Relaxed structures from a DFT study of Cr at the coincidence interface of Ru(0001) with N-terminated TiN(111)

They can include metastable forms and reference structures, such as a clean host or a free molecule. Learned potentials proposed many of the starting structures, and made any amorphous part.

A periodic cell (CrN52Ru95Ti39, net moment 1.9 μB), relaxed in r2SCAN with the first 42 atoms held:
187
Lattice="10.8172 0 0 -5.4086 9.368 0 0 0 21.232" pbc="T T T"
Ti 9.142 0.447 17.533
Ti 2.053 4.12 17.533
Ti -0.006 6.266 17.526
Ti 2.904 6.96 17.526
Ti -2.039 8.423 17.533
Ti 0.849 9.133 17.526
Ti 4.146 1.973 17.613
Ti 7.047 2.635 17.568
Ti -0.863 3.334 17.613
Ti 4.995 4.84 17.568
Ti -2.886 5.515 17.568
Ti 5.872 7.684 17.613
Ti 1.249 1.207 17.658
N 6.658 4.33 18.434
N 5.812 1.442 18.498
N 8.687 2.13 18.496
N 3.737 3.673 18.496
N -1.236 5.042 18.498
N 4.58 6.506 18.498
N -3.269 7.188 18.496
N 1.652 5.78 18.646
N -0.401 7.94 18.646
N 2.496 8.638 18.646
N 2.963 0.699 18.653
N 0.832 2.946 18.653
N 5.36 9.345 18.653
Ru 1.287 4.35 20.306
Ru -1.457 8.971 20.306
Ru 3.917 9.037 20.306
Ru 2.669 1.918 20.371
Ru 5.381 1.933 20.412
Ru 8.085 2.048 20.424
Ru -0.076 2.082 20.371
Ru 3.967 4.235 20.424
Ru 6.658 4.33 20.426
Ru -1.445 4.423 20.412
Ru 2.571 6.641 20.393
Ru 5.22 6.634 20.412
Ru -2.897 6.708 20.424
Ru -0.116 6.714 20.393
Ru -4.254 8.991 20.371
Ru 1.291 9.004 20.393
Ru -0.092 0.435 1.21
Ru 2.61 0.415 1.209
Ru 5.31 0.412 1.223
Ru 8.028 0.426 1.213
Ru 3.966 2.749 1.239
Ru -1.424 2.774 1.24
Ru 1.274 2.763 1.212
Ru -0.074 5.103 1.225
Ru 2.618 5.102 1.215
Ru -4.159 7.46 1.241
Ru -1.445 7.452 1.215
Ru 1.263 7.451 1.212
Ru 3.962 7.464 1.225
Ru 6.678 2.772 1.256
Ru -2.799 5.109 1.25
Ru 5.321 5.1 1.251
Ru 1.287 4.323 3.345
Ru -0.073 6.665 3.345
Ru 2.634 6.66 3.347
Ru -1.424 8.998 3.345
Ru 3.982 9.009 3.342
Ru -0.065 1.985 3.36
Ru 2.637 1.975 3.359
Ru 5.348 1.975 3.358
Ru 8.045 1.986 3.357
Ru -1.424 4.332 3.372
Ru 3.991 4.315 3.371
Ru 6.691 4.32 3.369
Ru -2.778 6.662 3.358
Ru 5.329 6.658 3.359
Ru -4.131 9.005 3.357
Ru 1.284 9.007 3.353
Ru -0.047 0.407 5.493
Ru 2.657 0.422 5.498
Ru 5.358 0.418 5.519
Ru 8.062 0.409 5.507
Ru -1.403 2.752 5.503
Ru 1.301 2.758 5.502
Ru 4.008 2.756 5.504
Ru 6.708 2.759 5.527
Ru -2.756 5.093 5.516
Ru -0.048 5.096 5.528
Ru 2.657 5.101 5.522
Ru 5.37 5.099 5.518
Ru -4.099 7.443 5.5
Ru -1.397 7.441 5.515
Ru 1.302 7.442 5.518
Ru 4.009 7.439 5.519
Ru -0.027 1.964 7.602
Ru 2.676 1.978 7.614
Ru 8.056 1.985 7.643
Ru 1.325 4.315 7.63
Ru 4.051 4.318 7.649
Ru -2.734 6.634 7.636
Ru 5.386 6.648 7.642
Ru -4.082 9 7.606
Ru -1.39 8.998 7.622
Ru 4.025 9.002 7.611
Ru 5.4 1.988 7.661
Ru -1.394 4.316 7.657
Ru 6.73 4.285 7.688
Ru -0.022 6.649 7.654
Ru 2.666 6.66 7.654
Ru 1.316 9.002 7.659
Ru 8.098 0.319 9.708
Ru -0.018 0.357 9.656
Ru 5.363 0.434 9.713
Ru 2.696 0.469 9.661
Ru -1.368 2.677 9.668
Ru 1.266 2.748 9.657
Ru 3.975 2.83 9.709
Ru -0.037 5.079 9.743
Ru 2.661 5.116 9.703
Ru -3.98 7.443 9.68
Ru 1.337 7.437 9.73
Ru 4.081 7.401 9.684
Ru -1.322 7.474 9.683
Ru -2.653 5.084 9.794
Ru 5.395 5.167 9.784
Cr 6.809 2.662 10.204
N 6.629 4.339 11.303
N 8.591 2.183 11.432
N 1.592 5.79 11.43
N 5.783 1.48 11.461
N -1.275 5.086 11.472
N 4.502 6.48 11.492
N -0.435 7.946 11.495
N 2.438 8.631 11.487
N 10.741 0.043 11.627
N 2.878 0.706 11.636
N 0.799 2.92 11.606
N 3.67 3.611 11.562
N -3.401 7.247 11.602
Ti 4.567 0.245 12.537
Ti 7.465 0.954 12.546
Ti -0.492 1.742 12.478
Ti 2.445 2.393 12.504
Ti 8.289 3.907 12.529
Ti 6.156 6.015 12.498
Ti -1.718 6.777 12.522
Ti 4.095 8.174 12.535
Ti -3.821 8.915 12.503
Ti 5.319 3.122 12.572
Ti 0.368 4.608 12.567
Ti 3.246 5.278 12.552
Ti 1.211 7.454 12.577
N 9.115 0.49 13.838
N 4.127 1.944 13.848
N 7.034 2.665 13.812
N -0.888 3.373 13.821
N 4.963 4.822 13.815
N -2.948 5.536 13.814
N -0.038 6.261 13.829
N 2.881 6.974 13.828
N 5.793 7.691 13.846
N 0.798 9.149 13.824
N 1.199 1.22 13.877
N 2.032 4.097 13.851
N -2.103 8.43 13.856
Ti 5.801 1.442 15.043
Ti 8.697 2.171 15.031
Ti 3.71 3.628 15.044
Ti 6.633 4.333 15.015
Ti -1.256 5.058 15.035
Ti 1.64 5.799 15.047
Ti 4.534 6.505 15.031
Ti -3.344 7.208 15.037
Ti -0.422 7.92 15.037
Ti 2.449 8.652 15.036
Ti 10.783 0.012 15.063
Ti 2.898 0.745 15.066
Ti 0.792 2.898 15.063
N 7.477 0.967 16.239
N 5.385 3.131 16.217
N 8.305 3.852 16.213
N 3.302 5.295 16.243
N 6.223 6.024 16.213
N -1.678 6.745 16.238
N 4.56 0.251 16.253
N -0.424 1.69 16.279
N 2.466 2.4 16.284
N 0.398 4.575 16.256
N 1.233 7.457 16.264
N 4.143 8.177 16.251
N -3.767 8.911 16.275

A periodic cell (CrN52Ru95Ti39, net moment 1.7 μB), relaxed in r2SCAN with the first 42 atoms held:
187
Lattice="10.8172 0 0 -5.4086 9.368 0 0 0 21.232" pbc="T T T"
Ti 9.142 0.447 17.533
Ti 2.053 4.12 17.533
Ti -0.006 6.266 17.526
Ti 2.904 6.96 17.526
Ti -2.039 8.423 17.533
Ti 0.849 9.133 17.526
Ti 4.146 1.973 17.613
Ti 7.047 2.635 17.568
Ti -0.863 3.334 17.613
Ti 4.995 4.84 17.568
Ti -2.886 5.515 17.568
Ti 5.872 7.684 17.613
Ti 1.249 1.207 17.658
N 6.658 4.33 18.434
N 5.812 1.442 18.498
N 8.687 2.13 18.496
N 3.737 3.673 18.496
N -1.236 5.042 18.498
N 4.58 6.506 18.498
N -3.269 7.188 18.496
N 1.652 5.78 18.646
N -0.401 7.94 18.646
N 2.496 8.638 18.646
N 2.963 0.699 18.653
N 0.832 2.946 18.653
N 5.36 9.345 18.653
Ru 1.287 4.35 20.306
Ru -1.457 8.971 20.306
Ru 3.917 9.037 20.306
Ru 2.669 1.918 20.371
Ru 5.381 1.933 20.412
Ru 8.085 2.048 20.424
Ru -0.076 2.082 20.371
Ru 3.967 4.235 20.424
Ru 6.658 4.33 20.426
Ru -1.445 4.423 20.412
Ru 2.571 6.641 20.393
Ru 5.22 6.634 20.412
Ru -2.897 6.708 20.424
Ru -0.116 6.714 20.393
Ru -4.254 8.991 20.371
Ru 1.291 9.004 20.393
Ru -0.109 0.436 1.212
Ru 2.595 0.419 1.213
Ru 5.292 0.414 1.223
Ru 8.014 0.43 1.212
Ru -1.44 2.776 1.242
Ru 1.258 2.769 1.213
Ru 3.95 2.752 1.242
Ru -0.086 5.107 1.223
Ru 2.6 5.105 1.212
Ru -4.174 7.465 1.242
Ru -1.461 7.457 1.212
Ru 1.248 7.453 1.219
Ru 3.948 7.471 1.224
Ru 6.661 2.775 1.252
Ru -2.815 5.112 1.251
Ru 5.307 5.105 1.251
Ru -0.105 6.673 3.349
Ru 2.601 6.67 3.349
Ru 1.251 9.014 3.349
Ru -0.1 1.992 3.362
Ru 2.603 1.981 3.363
Ru 5.314 1.981 3.36
Ru 8.01 1.992 3.357
Ru -1.455 4.341 3.36
Ru 1.256 4.333 3.357
Ru 3.957 4.325 3.357
Ru 6.658 4.33 3.364
Ru -2.813 6.67 3.357
Ru 5.295 6.667 3.36
Ru -4.167 9.014 3.362
Ru -1.456 9.005 3.358
Ru 3.946 9.019 3.357
Ru -0.104 0.423 5.504
Ru 2.602 0.431 5.504
Ru 5.301 0.43 5.522
Ru 8.003 0.425 5.515
Ru -1.456 2.764 5.5
Ru 1.242 2.771 5.504
Ru 3.947 2.771 5.5
Ru 6.647 2.775 5.51
Ru -2.808 5.102 5.511
Ru -0.105 5.108 5.523
Ru 2.6 5.117 5.514
Ru 5.312 5.117 5.51
Ru -4.158 7.457 5.5
Ru -1.453 7.45 5.515
Ru 1.247 7.453 5.542
Ru 3.955 7.456 5.521
Ru -0.106 1.983 7.611
Ru 2.597 1.991 7.611
Ru 7.984 2.006 7.635
Ru 1.256 4.334 7.621
Ru 3.98 4.341 7.635
Ru -2.813 6.642 7.635
Ru -4.157 9.014 7.61
Ru -1.457 9.004 7.622
Ru 3.944 9.02 7.622
Ru 5.305 1.994 7.659
Ru -1.463 4.326 7.658
Ru 6.656 4.329 7.683
Ru -0.075 6.674 7.663
Ru 2.584 6.697 7.662
Ru 5.31 6.668 7.657
Ru 1.233 8.987 7.663
Ru -0.078 0.378 9.661
Ru 5.284 0.448 9.732
Ru 7.997 0.394 9.685
Ru 2.626 0.474 9.661
Ru -1.497 2.665 9.688
Ru 1.193 2.771 9.661
Ru 3.884 2.854 9.688
Ru -0.116 5.083 9.729
Ru 2.577 5.137 9.684
Ru -4.053 7.468 9.688
Ru -1.426 7.459 9.686
Ru 3.982 7.458 9.729
Ru 6.585 2.717 9.794
Ru -2.731 5.072 9.792
Ru 5.295 5.199 9.793
Cr 1.248 7.453 10.084
N 6.659 4.329 11.295
N 1.608 5.844 11.41
N -0.323 7.952 11.406
N 2.464 8.568 11.408
N 5.859 1.425 11.478
N -1.241 5.094 11.48
N 4.54 6.476 11.479
N 10.783 0.018 11.629
N 2.923 0.692 11.628
N 8.771 2.163 11.574
N 0.86 2.916 11.629
N 3.724 3.586 11.574
N -3.335 7.245 11.573
Ti 7.531 0.954 12.531
Ti -0.394 1.716 12.507
Ti 2.512 2.378 12.506
Ti 5.424 3.094 12.487
Ti 8.35 3.881 12.487
Ti 3.298 5.264 12.53
Ti 6.205 6.022 12.487
Ti -1.669 6.776 12.532
Ti -3.776 8.899 12.507
Ti 4.602 0.235 12.554
Ti 0.418 4.6 12.552
Ti 4.138 8.161 12.552
Ti 1.25 7.455 12.674
N 9.152 0.473 13.846
N 4.171 1.935 13.838
N 7.069 2.654 13.799
N -0.841 3.376 13.838
N 2.07 4.1 13.846
N 5 4.815 13.798
N -2.911 5.525 13.798
N -0.009 6.253 13.836
N 2.919 6.964 13.837
N 5.826 7.682 13.837
N -2.065 8.42 13.846
N 0.839 9.144 13.837
N 1.249 1.208 13.894
Ti 5.827 1.425 15.033
Ti 8.731 2.165 15.03
Ti 3.746 3.62 15.03
Ti 6.659 4.331 14.997
Ti -1.229 5.064 15.032
Ti 1.67 5.793 15.049
Ti 4.558 6.503 15.032
Ti -3.32 7.208 15.03
Ti -0.399 7.92 15.05
Ti 2.478 8.649 15.049
Ti 2.922 0.729 15.069
Ti 0.827 2.897 15.068
Ti 5.407 9.366 15.068
N 7.498 0.967 16.24
N 5.408 3.13 16.206
N 8.323 3.849 16.206
N 3.325 5.286 16.239
N 6.243 6.014 16.206
N -1.665 6.74 16.24
N 4.579 0.25 16.256
N -0.403 1.688 16.282
N 2.49 2.398 16.282
N 0.415 4.571 16.256
N 1.249 7.453 16.27
N 4.163 8.172 16.256
N -3.748 8.906 16.282

A periodic cell (CrN52Ru95Ti39, net moment 1.5 μB), relaxed in r2SCAN with the first 42 atoms held:
187
Lattice="10.8172 0 0 -5.4086 9.368 0 0 0 21.232" pbc="T T T"
Ti 9.142 0.447 17.533
Ti 2.053 4.12 17.533
Ti -0.006 6.266 17.526
Ti 2.904 6.96 17.526
Ti -2.039 8.423 17.533
Ti 0.849 9.133 17.526
Ti 4.146 1.973 17.613
Ti 7.047 2.635 17.568
Ti -0.863 3.334 17.613
Ti 4.995 4.84 17.568
Ti -2.886 5.515 17.568
Ti 5.872 7.684 17.613
Ti 1.249 1.207 17.658
N 6.658 4.33 18.434
N 5.812 1.442 18.498
N 8.687 2.13 18.496
N 3.737 3.673 18.496
N -1.236 5.042 18.498
N 4.58 6.506 18.498
N -3.269 7.188 18.496
N 1.652 5.78 18.646
N -0.401 7.94 18.646
N 2.496 8.638 18.646
N 2.963 0.699 18.653
N 0.832 2.946 18.653
N 5.36 9.345 18.653
Ru 1.287 4.35 20.306
Ru -1.457 8.971 20.306
Ru 3.917 9.037 20.306
Ru 2.669 1.918 20.371
Ru 5.381 1.933 20.412
Ru 8.085 2.048 20.424
Ru -0.076 2.082 20.371
Ru 3.967 4.235 20.424
Ru 6.658 4.33 20.426
Ru -1.445 4.423 20.412
Ru 2.571 6.641 20.393
Ru 5.22 6.634 20.412
Ru -2.897 6.708 20.424
Ru -0.116 6.714 20.393
Ru -4.254 8.991 20.371
Ru 1.291 9.004 20.393
Ru -0.111 0.442 1.211
Ru 2.587 0.426 1.212
Ru 5.29 0.422 1.226
Ru 8.007 0.437 1.212
Ru -1.445 2.783 1.241
Ru 1.254 2.775 1.21
Ru 3.945 2.761 1.243
Ru -2.82 5.119 1.25
Ru -0.094 5.115 1.223
Ru 2.597 5.112 1.213
Ru -4.18 7.472 1.24
Ru -1.466 7.463 1.213
Ru 1.243 7.461 1.21
Ru 3.943 7.475 1.231
Ru 6.655 2.782 1.252
Ru 5.301 5.111 1.251
Ru 1.244 4.345 3.344
Ru -0.118 6.688 3.343
Ru 2.59 6.686 3.346
Ru -1.469 9.022 3.345
Ru 3.936 9.032 3.346
Ru -0.111 2.005 3.358
Ru 2.592 1.997 3.362
Ru 5.302 1.998 3.364
Ru 7.999 2.007 3.356
Ru 3.945 4.344 3.37
Ru 6.646 4.345 3.364
Ru -1.468 4.356 3.358
Ru -2.824 6.685 3.356
Ru 5.284 6.683 3.362
Ru -4.178 9.027 3.37
Ru 1.241 9.029 3.355
Ru -0.124 0.445 5.503
Ru 2.583 0.457 5.502
Ru 5.282 0.455 5.524
Ru 7.984 0.452 5.514
Ru -1.474 2.787 5.496
Ru 1.224 2.793 5.499
Ru 3.928 2.802 5.506
Ru 6.627 2.803 5.511
Ru -2.829 5.13 5.51
Ru -0.123 5.132 5.518
Ru 2.579 5.139 5.511
Ru 5.29 5.146 5.515
Ru -4.176 7.479 5.5
Ru -1.472 7.476 5.515
Ru 1.228 7.478 5.511
Ru 3.935 7.48 5.545
Ru -0.129 2.01 7.607
Ru 2.572 2.025 7.61
Ru 5.279 2.034 7.65
Ru 7.96 2.039 7.63
Ru -1.491 4.354 7.648
Ru 1.227 4.357 7.614
Ru 3.951 4.394 7.647
Ru -2.83 6.673 7.639
Ru -0.122 6.7 7.648
Ru -4.179 9.04 7.612
Ru -1.489 9.04 7.617
Ru 3.922 9.036 7.635
Ru 6.625 4.368 7.684
Ru 2.583 6.727 7.659
Ru 5.271 6.71 7.678
Ru 1.219 9.036 7.654
Ru -0.087 0.396 9.66
Ru 7.959 0.448 9.687
Ru 2.607 0.507 9.661
Ru 5.271 0.508 9.696
Ru -1.517 2.693 9.684
Ru 1.169 2.797 9.658
Ru 3.862 2.9 9.683
Ru -0.162 5.109 9.695
Ru 2.51 5.189 9.687
Ru -4.056 7.503 9.697
Ru -1.437 7.501 9.69
Ru 6.549 2.772 9.783
Ru -2.765 5.096 9.797
Ru 5.226 5.268 9.835
Ru 1.198 7.502 9.752
Cr 3.873 7.542 9.941
N 6.653 4.326 11.302
N 2.584 8.545 11.357
N 5.875 1.402 11.478
N -1.23 5.071 11.481
N 1.676 5.76 11.497
N 4.565 6.495 11.467
N -0.366 7.917 11.461
N 2.926 0.678 11.631
N 8.776 2.14 11.564
N 0.872 2.892 11.634
N 3.754 3.546 11.595
N -3.334 7.232 11.574
N 5.37 9.354 11.621
Ti 4.613 0.21 12.54
Ti 7.548 0.924 12.534
Ti -0.386 1.69 12.499
Ti 2.522 2.362 12.512
Ti 5.448 3.06 12.497
Ti 8.363 3.856 12.484
Ti 0.439 4.582 12.543
Ti 3.331 5.238 12.517
Ti 6.232 6.003 12.496
Ti -1.659 6.755 12.53
Ti -3.774 8.889 12.51
Ti 1.263 7.422 12.58
Ti 4.163 8.145 12.643
N 4.183 1.918 13.846
N 7.085 2.636 13.798
N -0.834 3.357 13.84
N 5.014 4.8 13.808
N -2.905 5.511 13.8
N 0.008 6.237 13.824
N 2.923 6.945 13.836
N 0.856 9.119 13.814
N 9.166 0.464 13.855
N 1.256 1.194 13.895
N 2.084 4.08 13.857
N 5.842 7.671 13.851
N -2.058 8.407 13.851
Ti 5.837 1.411 15.031
Ti 8.739 2.144 15.029
Ti 3.757 3.607 15.04
Ti 6.669 4.314 15.001
Ti -1.225 5.05 15.031
Ti 1.686 5.789 15.037
Ti 4.572 6.49 15.048
Ti -3.316 7.2 15.034
Ti -0.383 7.908 15.034
Ti 2.481 8.634 15.049
Ti 2.933 0.716 15.07
Ti 0.831 2.883 15.072
Ti -5.399 9.36 15.081
N 7.5 0.955 16.241
N 5.415 3.116 16.209
N 8.333 3.841 16.207
N 3.33 5.278 16.242
N 6.251 6.003 16.211
N -1.656 6.732 16.236
N 4.585 0.239 16.254
N -0.397 1.683 16.287
N 2.496 2.392 16.282
N 0.42 4.565 16.251
N 1.252 7.446 16.267
N 4.166 8.164 16.26
N -3.741 8.899 16.286

A periodic cell (CrN52Ru95Ti39, net moment 1.8 μB), relaxed in r2SCAN with the first 42 atoms held:
187
Lattice="10.8172 0 0 -5.4086 9.368 0 0 0 21.232" pbc="T T T"
Ti 9.142 0.447 17.533
Ti 2.053 4.12 17.533
Ti -0.006 6.266 17.526
Ti 2.904 6.96 17.526
Ti -2.039 8.423 17.533
Ti 0.849 9.133 17.526
Ti 4.146 1.973 17.613
Ti 7.047 2.635 17.568
Ti -0.863 3.334 17.613
Ti 4.995 4.84 17.568
Ti -2.886 5.515 17.568
Ti 5.872 7.684 17.613
Ti 1.249 1.207 17.658
N 6.658 4.33 18.434
N 5.812 1.442 18.498
N 8.687 2.13 18.496
N 3.737 3.673 18.496
N -1.236 5.042 18.498
N 4.58 6.506 18.498
N -3.269 7.188 18.496
N 1.652 5.78 18.646
N -0.401 7.94 18.646
N 2.496 8.638 18.646
N 2.963 0.699 18.653
N 0.832 2.946 18.653
N 5.36 9.345 18.653
Ru 1.287 4.35 20.306
Ru -1.457 8.971 20.306
Ru 3.917 9.037 20.306
Ru 2.669 1.918 20.371
Ru 5.381 1.933 20.412
Ru 8.085 2.048 20.424
Ru -0.076 2.082 20.371
Ru 3.967 4.235 20.424
Ru 6.658 4.33 20.426
Ru -1.445 4.423 20.412
Ru 2.571 6.641 20.393
Ru 5.22 6.634 20.412
Ru -2.897 6.708 20.424
Ru -0.116 6.714 20.393
Ru -4.254 8.991 20.371
Ru 1.291 9.004 20.393
Ru -0.105 0.449 1.211
Ru 2.595 0.429 1.211
Ru 5.296 0.426 1.224
Ru 8.014 0.441 1.222
Ru -1.437 2.786 1.24
Ru 1.259 2.777 1.212
Ru 3.954 2.762 1.242
Ru -0.085 5.118 1.224
Ru 2.603 5.118 1.216
Ru -4.173 7.474 1.241
Ru -1.459 7.466 1.213
Ru 1.251 7.462 1.21
Ru 3.949 7.478 1.224
Ru 6.663 2.784 1.252
Ru -2.813 5.123 1.25
Ru 5.308 5.115 1.252
Ru 1.259 4.353 3.35
Ru -0.101 6.694 3.343
Ru -1.454 9.028 3.345
Ru 1.257 9.038 3.348
Ru 3.952 9.041 3.348
Ru -0.097 2.014 3.371
Ru 2.607 2.003 3.361
Ru 5.319 2.003 3.371
Ru 8.017 2.013 3.361
Ru 3.96 4.349 3.36
Ru -1.45 4.363 3.359
Ru 6.661 4.353 3.364
Ru -2.809 6.691 3.356
Ru 2.606 6.694 3.357
Ru 5.299 6.688 3.361
Ru -4.162 9.036 3.359
Ru -0.097 0.458 5.503
Ru 2.609 0.468 5.497
Ru 5.312 0.466 5.521
Ru 8.013 0.464 5.542
Ru -1.451 2.803 5.499
Ru 1.249 2.804 5.504
Ru 3.953 2.811 5.502
Ru 6.658 2.814 5.507
Ru -2.801 5.142 5.508
Ru -0.095 5.146 5.523
Ru 2.605 5.156 5.52
Ru 5.319 5.154 5.515
Ru -4.149 7.491 5.502
Ru -1.443 7.489 5.513
Ru 1.258 7.493 5.516
Ru 3.96 7.492 5.525
Ru -0.102 2.025 7.612
Ru 2.605 2.037 7.607
Ru 5.315 2.05 7.645
Ru 1.264 4.374 7.623
Ru 3.981 4.395 7.635
Ru -2.793 6.691 7.636
Ru -4.139 9.059 7.606
Ru -1.454 9.057 7.61
Ru 3.947 9.072 7.643
Ru 7.995 2.035 7.657
Ru -1.451 4.382 7.655
Ru 6.668 4.382 7.679
Ru -0.076 6.72 7.653
Ru 5.319 6.716 7.66
Ru 2.605 6.751 7.67
Ru 1.27 9.069 7.669
Ru -0.05 0.419 9.662
Ru 2.644 0.52 9.658
Ru 5.302 0.544 9.689
Ru -1.457 2.738 9.694
Ru 1.202 2.804 9.658
Ru 3.894 2.913 9.682
Ru -0.099 5.137 9.717
Ru 2.562 5.198 9.687
Ru -4.037 7.514 9.687
Ru -1.38 7.535 9.685
Ru 3.995 7.493 9.735
Ru 6.567 2.819 9.783
Ru -2.719 5.13 9.8
Ru 5.296 5.261 9.797
Ru 1.272 7.551 9.789
Cr 8.026 0.537 9.907
N 6.641 4.321 11.305
N 2.484 8.58 11.395
N 5.871 1.386 11.489
N 8.7 2.026 11.477
N -1.244 5.055 11.47
N 1.65 5.755 11.484
N 4.54 6.455 11.485
N -0.386 7.905 11.481
N 2.912 0.673 11.636
N 0.851 2.887 11.626
N 3.734 3.55 11.595
N -3.362 7.224 11.58
N 5.367 9.36 11.621
Ti 4.592 0.2 12.534
Ti -0.415 1.687 12.495
Ti 2.501 2.358 12.509
Ti 5.423 3.043 12.483
Ti 8.336 3.824 12.462
Ti 0.42 4.578 12.547
Ti 3.305 5.235 12.536
Ti 6.211 5.986 12.505
Ti -1.683 6.736 12.515
Ti -3.787 8.88 12.513
Ti 7.515 0.918 12.625
Ti 1.249 7.422 12.587
Ti 4.14 8.13 12.562
N 4.167 1.913 13.847
N 7.066 2.632 13.802
N -0.859 3.34 13.819
N 4.998 4.791 13.814
N -2.918 5.494 13.792
N -0.011 6.227 13.825
N 2.911 6.946 13.832
N 5.821 7.663 13.844
N 0.828 9.11 13.834
N 9.157 0.451 13.856
N 1.241 1.188 13.889
N 2.066 4.071 13.857
N -2.075 8.396 13.853
Ti 5.817 1.408 15.043
Ti 8.73 2.144 15.037
Ti 3.743 3.603 15.04
Ti 6.656 4.3 14.993
Ti -1.242 5.033 15.021
Ti 1.667 5.775 15.044
Ti 4.56 6.49 15.043
Ti -3.325 7.189 15.034
Ti -0.398 7.899 15.035
Ti 2.914 0.711 15.07
Ti 0.817 2.873 15.067
Ti 2.473 8.623 15.054
Ti 5.393 9.354 15.067
N 7.493 0.951 16.243
N 5.403 3.114 16.212
N 8.324 3.836 16.207
N 3.321 5.276 16.241
N 6.242 6 16.207
N -1.667 6.725 16.234
N 4.574 0.235 16.255
N -0.404 1.678 16.286
N 2.485 2.387 16.282
N 0.412 4.561 16.251
N 1.245 7.44 16.267
N 4.16 8.159 16.26
N -3.749 8.891 16.28
